First-principles data

Within r²SCAN, the aluminum–hydrogen complex (Al$_{\mathrm{Zn}}$–H$_{\mathrm{i}}$) in cubic zinc telluride (charge 0, C3v symmetry, atom: the defect's H, with 1 Al as neighbours) is found to have a single-atom (Einstein) wavenumber (stiffest axis, with all other atoms held) of 1764 cm-1, a single-atom (Einstein) wavenumber (middle axis, with all other atoms held) of 715 cm-1 and a single-atom (Einstein) wavenumber (softest axis, with all other atoms held) of 714 cm-1.

The lithium–hydrogen complex (Li$_{\mathrm{Zn}}$–H$_{\mathrm{i}}$) in zinc-blende ZnSe (charge 0, C3v symmetry, atom: the defect's H, with 1 Se as neighbours) was studied in r²SCAN (remark: the cell may be too small), where its single-atom (Einstein) wavenumber (stiffest axis, with all other atoms held) equals 2376 cm-1, its single-atom (Einstein) wavenumber (middle axis, with all other atoms held) equals 397 cm-1 and its single-atom (Einstein) wavenumber (softest axis, with all other atoms held) equals 395 cm-1.

Within r²SCAN, the vacancy–hydrogen complex (V$_{\mathrm{La}}$–H$_{\mathrm{i}}$) in rhombohedral lanthanum aluminate (charge -2, C2 symmetry, atom: the defect's H, with 1 O as neighbours) is found to have a single-atom (Einstein) wavenumber (stiffest axis, with all other atoms held) of 3568 cm-1, a single-atom (Einstein) wavenumber (middle axis, with all other atoms held) of 929 cm-1 and a single-atom (Einstein) wavenumber (softest axis, with all other atoms held) of 660 cm-1.

The nitrogen–nitrogen complex (N$_{\mathrm{C}}$–N$_{\mathrm{C}}$) in diamond (carbon) (charge 0, D3d symmetry, atom: one of the defect's two N, with 3 C as neighbours) was studied in r²SCAN, where its single-atom (Einstein) wavenumber (stiffest axis, with all other atoms held) equals 1009 cm-1, its single-atom (Einstein) wavenumber (middle axis, with all other atoms held) equals 997 cm-1 and its single-atom (Einstein) wavenumber (softest axis, with all other atoms held) equals 760 cm-1.